Simulation summary

Cr2(CN2)3 [R-3c] by r2SCAN => max. atomic moment 2.48 Bohr magnetons, μ_0M_s 0.57 T, energy of the lowest non-ferromagnetic order relative to the ferromagnetic state 22 meV per magnetic atom
Ca1 Co1 Cu1 F7 [Imma, #74] by r2SCAN+U => max. atomic moment 2.79 Bohr magnetons, μ_0M_s 0.00 T, energy of the lowest non-ferromagnetic order relative to the ferromagnetic state -28 meV per magnetic atom
Cr1 Fe1 O3 [C2/m, #12] by r2SCAN+U => max. atomic moment 3.70 Bohr magnetons, μ_0M_s 0.00 T, energy of the lowest non-ferromagnetic order relative to the ferromagnetic state -152 meV per magnetic atom
Fe4 Ge6 Ni2 Y3 [I4/mmm, #139] by r2SCAN (remark: the magnetic order is undecided) => max. atomic moment 2.78 Bohr magnetons, μ_0M_s 0.52 T, spin polarization ratio at the Fermi energy (absolute value) 27 %, energy of the lowest non-ferromagnetic order relative to the ferromagnetic state 3 meV per magnetic atom
Ba2Tc3O8 [Cmmm] by HSE06 => max. atomic moment 1.56 Bohr magnetons, μ_0M_s 0.00 T
Fe1 P1 W1 [P-62m, #189] by r2SCAN => max. atomic moment 1.40 Bohr magnetons, μ_0M_s 0.00 T, spin polarization ratio at the Fermi energy (absolute value) 0.00 %, energy of the lowest non-ferromagnetic order relative to the ferromagnetic state -18.4 meV per magnetic atom
Fe2 O5 V1 [P4_122, #91] by r2SCAN+U => max. atomic moment 3.96 Bohr magnetons, μ_0M_s 0.00 T, energy of the lowest non-ferromagnetic order relative to the ferromagnetic state -70 meV per magnetic atom
Fe1 Na2 O3 [Cc, #9] by r2SCAN+U => max. atomic moment 3.12 Bohr magnetons, μ_0M_s 0.00 T, energy of the lowest non-ferromagnetic order relative to the ferromagnetic state -8 meV per magnetic atom
LuNiO2 [P63/mcm] by r2SCAN+U (remark: the magnetic order is undecided) => max. atomic moment 1.06 Bohr magnetons, μ_0M_s 0.20 T, energy of the lowest non-ferromagnetic order relative to the ferromagnetic state 0.0 meV per magnetic atom
Ba2 Cr1 O6 Ru1 [P6_3mc, #186] by r2SCAN => max. atomic moment 2.11 Bohr magnetons, μ_0M_s 0.00 T, energy of the lowest non-ferromagnetic order relative to the ferromagnetic state -339 meV per magnetic atom
Nb1 S5 Y2 [Pnma, #62] by r2SCAN+rVV10 => max. atomic moment 0.64 Bohr magnetons, μ_0M_s 0.07 T, spin polarization ratio at the Fermi energy (absolute value) 100 %, energy of the lowest non-ferromagnetic order relative to the ferromagnetic state 9 meV per magnetic atom
Ir1 O6 Y1 Zr1 [P2_1/c, #14] by r2SCAN => max. atomic moment 0.67 Bohr magnetons, μ_0M_s 0.00 T, energy of the lowest non-ferromagnetic order relative to the ferromagnetic state -41 meV per magnetic atom